compound, space group, case, method, remark, result, measured
HfZrSnSe6, -, atomically thin sheet, DFT-r2SCAN, -, a-axis lattice constant 6.614 Å; z_max − z_min of the atomic positions 3.132 Å, -
wurtzite MgSe, #186, "Ag at the Mg position, substituted fraction x = 1/24", MACE-MPA-0 (machine-learned potential), -, substitution energy 2.32 eV, -
HfZrSe3Te, P-3m1, "Br substituting for Se (site 1 of 3), 1 in 18", optB88-vdW, -, DOS within ~0.4 eV of E_F 0.293 states/eV per atom, -
Sr2Rh4BiSb3, C222, "As substituting for Sb (5-fold site), 1 in 9", DFT-r2SCAN, -, substitution energy -0.05 eV, -
CaMg2AsSb, #156, "(11-20) face, film thickness 13.5 Å", DFT-HSE06, -, ionization potential 4.66 eV, -
Mg2CdZn4O7, #160, "neutral Zn monovacancy (site 3 of 4), 42-atom supercell, referenced to the pure elements", DFT-PBEsol, -, defect formation enthalpy ΔH_f 5.49 eV, -
MnAsSe4, #12, "atomically thin sheet, 1L nanosheet", r2SCAN+rVV10, -, computed band gap E_g 0.00 eV, -
Ta2WCN2, P1, "O substituting for N (site 2 of 2), 1 in 12", DFT-r2SCAN, -, substitution energy -0.78 eV, -
ZrTi2C3, #139, "(110) face, film thickness 8.9 Å", DFT (LDA), -, DOS within ~0.2 eV of E_F 0.193 states/eV per atom, -
LiNi2Si, -, "(110) surface slab, around 10 angstroms thick, outermost lithium swapped out for cadmium", DFT-PBEsol, -, avg. NN distance r_NN 2.359 Å; z_max − z_min of the atomic positions 9.534 Å; substituent–host NN distance in the slab 2.604 Å, -
TiPtSe4, #12, "atomically thin sheet, number of layers: 2", SOGGA, -, ionization potential 5.23 eV, -
t-ZrO2, -, "Ca at the Zr position, substituted fraction x = 1/16", DFT-HSE06, -, computed max. energy gap near E_F 5.521 eV; computed energy gap between occupied and unoccupied states 0.000 eV, "undoped ZrO2 (tetragonal, P42/nmc): band gap 5.8 eV"
kotulskite (PdTe), -, "Hf at the Pd position, substituted fraction x = 1/16", DFT-HSE06, -, substitution energy -0.66 eV, -
Y3NbRu4, #123, "(110) face, film thickness 11.6 Å", DFT-PBEsol, -, computed band gap E_g 0.00 eV, -
AlAsSiS, -, "Ga at the Al position in a sheet, substituted fraction x = 1/12", DFT-HSE06, doubtful, electron affinity (EA) 3.72 eV, -
MnRh4AuGa2, #123, "Al at the Ga position (next to 4 Au and 8 Rh), substituted fraction x = 1/8", DFT-PBEsol, -, DOS within ~0.4 eV of E_F 0.707 states/eV per atom; spin polarisation in the vicinity of the Fermi level 35.17 %; net spin magnetic moment per cell 11.2 μ_B; largest local spin magnetic moment μ_spin 2.907 μ_B, -
TaNb3V2C3, P3m1, "neutral Nb vacancy (site 2 of 3), 36-atom cell, from the pure elements", DFT-HSE06, doubtful: it includes the strain energy of another functional's geometry, defect formation enthalpy ΔH_f 5.08 eV, -
B1 ZrC, -, "Mo at the Zr position, substituted fraction x = 1/16", DFT-HSE06, doubtful: it includes the strain energy of another functional's geometry, substitution energy 2.15 eV, -
RhTeBr, #156, "Mn at the Rh position, substituted fraction x = 1/9", DFT-r2SCAN, doubtful: it includes the strain energy of another functional's geometry, substitution energy -0.31 eV, -
Ba2ZnNAs, #11, -, BEEF-vdW, -, computed minimum direct band gap 0.803 eV, -
Pb2PdCl6, #14, "(001) face, film thickness 16.1 Å", BEEF-vdW, -, computed band gap E_g 1.46 eV, -
Al6NAsSb4, #5, "neutral Sb monovacancy (site 4 of 4), calculated in a cell of 36 atoms", DFT-PBEsol, -, DOS within ~0.4 eV of E_F 0.159 states/eV per atom, -
TiBrCl, Cm, -, rev-vdW-DF2, doubtful: it relaxed to a cell whose proportions differ from the given one's by over 8%, CBM effective mass 1.11 m_e, -
beta-SeO2, -, "Fe at the Se position (site 2 of 2), substituted fraction x = 1/8", DFT (LDA), doubtful: it includes the strain energy of another functional's geometry, substitution energy 0.24 eV, -